Computed values

Crystal	Space group	Functional	Result
BaIn$_{4}$Se$_{7}$	Pmn2$_{1}$, no. 31	r2SCAN	density 5.13 g/cm3; formation energy ΔE$_{cp}$ relative to the most competing phases 35 meV per atom; cohesive energy per atom 3.44 eV atom⁻¹
NbCo	Pm$\bar{3}$m, no. 221	r2SCAN	density 8.61 g/cm3; cohesive energy per atom 5.68 eV atom⁻¹; Fermi-level density of states 0.368 per eV per atom
Zn$_{8}$(NH$_{2}$)$_{8}$ClF$_{7}$	P1, no. 1	r2SCAN	density 2.76 g/cm3; formation energy ΔE$_{cp}$ relative to the most competing phases 32 meV per atom; cohesive energy per atom 3.34 eV atom⁻¹
HgPdPt$_{2}$S$_{4}$	P4$_{2}$/mmc, no. 131	r2SCAN	density 8.44 g/cm3; formation energy ΔE$_{cp}$ relative to the most competing phases 87 meV per atom; cohesive energy per atom 3.81 eV atom⁻¹